Hg5Te4S (R3m) by r2SCAN with spin–orbit coupling (remark: The undoped crystal's own electrons and holes change the coefficient by 10 μV/K or more up to 10¹⁹ per cm³ at 300 K, up to 10²⁰ at 600 K and up to 10²⁰ at 900 K, and the second set's often at heavier doping and lower temperature too. Those values, of which some even have their sign reversed, hang on the gap, and on giving electrons and holes the same relaxation time. r2SCAN usually makes a gap too narrow) → intrinsic Seebeck coefficient along the a axis at 600 K 3 μV/K, thermoelectric power of the undoped crystal parallel to the c axis at 300 K -54 μV/K, thermoelectric power of the undoped crystal parallel to the c axis at 600 K -55 μV/K, thermoelectric power of the undoped crystal parallel to the c axis at 900 K -31 μV/K
HgGeSe (P3m1) by HSE06 with spin–orbit coupling → intrinsic Seebeck coefficient along the a axis at 300 K -440 μV/K, thermoelectric power of the undoped crystal parallel to the c axis at 300 K 264 μV/K